Simulation summary

Task: estimate the r²SCAN result for an O atom (neighbours Ga at 1.84 Å (which has 4 O), Ga at 1.89 Å (4 O), In at 2.18 Å (5 O); 3.05 Å from the defect) at an O vacancy holding one H (charge -1; as H on metal; the missing O was bonded to 1 In and 2 Ga; nearest metals In at 1.5 Å, Ga at 2.1 Å, Ga at 2.1 Å, In at 3.2 Å and Ga at 3.4 Å) in amorphous In-Ga oxide (In:Ga = 2:1) (remark: such values missed their lab check; a learned potential made the glass; the structure isn't a minimum in HSE06; it may ionize in a larger cell; metals trap two of the electrons, and in HSE06 such forms are almost never as stable as charge +1).
Answer: ¹⁷O quadrupole coupling C_Q (eQV_zz/h) 5.17 MHz and quadrupolar asymmetry parameter ηQ 0.31

Task: estimate the HSE06 on r2SCAN geometries result for an O atom (bonded to 3 Ga; 3.27 Å from the defect) at an O vacancy holding one H (charge +1; as H on metal; the missing O was bonded to 1 In, 1 Ga and 1 Zn; nearest metals Ga at 2.1 Å, Zn at 2.1 Å, In at 2.7 Å, Ga at 2.7 Å and Zn at 3.1 Å) in amorphous indium gallium zinc oxide with an atomic ratio of In:Ga:Zn = 1:4:1 (remark: such values missed their lab check; a learned potential made the glass).
Answer: ¹⁷O quadrupole coupling C_Q (eQV_zz/h) 3.63 MHz

Q: What does HSE06 on r2SCAN geometries give for an O atom (bonded to 1 In and 3 Zn; 3.27 Å from the defect) at interstitial H (charge +1; as a hydroxyl; nearest metals Zn at 2.2 Å, Zn at 2.3 Å, Zn at 2.5 Å, Zn at 2.7 Å and Zn at 2.7 Å) in In-Zn-O in the amorphous phase (In:Zn at. ratio 1:3) (remark: such values missed their lab check; a learned potential made the glass)?
A: The ¹⁷O quadrupole coupling C_Q (eQV_zz/h) is -2.10 MHz.

Q: What does LAK on r2SCAN geometries give for an O atom (bonded to 3 In; 2.99 Å from the defect) at an O vacancy (charge 0; the missing O was bonded to 2 In and 1 Ga; nearest metals In at 1.6 Å, Ga at 1.6 Å, In at 2.3 Å, In at 3.2 Å and Ga at 3.5 Å) in amorphous In-Ga oxide (In:Ga = 3:1) (remark: such values missed their lab check; a learned potential made the glass)?
A: The ¹⁷O quadrupole coupling C_Q (eQV_zz/h) is 4.72 MHz.

Q: What does r²SCAN give for an O atom (bonded to 4 In; 2.99 Å from the defect) at an O vacancy (charge +2; the missing O was bonded to 4 In; nearest metals In at 2.1 Å, In at 2.3 Å, In at 2.6 Å, In at 2.7 Å and In at 3.3 Å) in amorphous In2O3 (remark: such values missed their lab check; a learned potential made the glass)?
A: The ¹⁷O quadrupole coupling C_Q (eQV_zz/h) is -2.60 MHz and the quadrupolar asymmetry parameter ηQ is 0.31.

Q: What does HSE06 on r2SCAN geometries give for an O atom (bonded to 3 In and 1 Ga at 2.02 to 2.32 Å) in amorphous In-Ga oxide (In:Ga = 1:2) (defect-free, quenched sample 5) (remark: such values missed their lab check; a learned potential made the glass; the sign means little, as η is near 1)?
A: The ¹⁷O quadrupole coupling C_Q (eQV_zz/h) is -2.21 MHz.

Task: estimate the LAK on r2SCAN geometries result for an O atom (bonded to 1 In, 1 Ga and 2 Zn; 2.22 Å from the defect) at an O vacancy (charge +2; the missing O was bonded to 1 In and 2 Ga; nearest metals Ga at 1.9 Å, Ga at 2.1 Å, In at 2.1 Å, In at 3.3 Å and Ga at 3.5 Å) in amorphous In-Ga-Zn oxide (In:Ga:Zn = 3:2:1) (remark: such values missed their lab check; a learned potential made the glass; includes a lasting rearrangement of the glass).
Answer: ¹⁷O quadrupole coupling C_Q (eQV_zz/h) 3.47 MHz

Task: estimate the HSE06 on r2SCAN geometries result for an O atom (bonded to 1 Ga and 3 Zn; 2.93 Å from the defect) at an O vacancy holding two H (charge 0; as two H on metals; the missing O was bonded to 1 Ga and 3 Zn; nearest metals Ga at 1.6 Å, Zn at 2.1 Å, Zn at 2.2 Å, Zn at 2.7 Å and Zn at 3.4 Å) in amorphous indium gallium zinc oxide with an atomic ratio of In:Ga:Zn = 1:3:6 (remark: such values missed their lab check; a learned potential made the glass).
Answer: ¹⁷O quadrupole coupling C_Q (eQV_zz/h) -2.79 MHz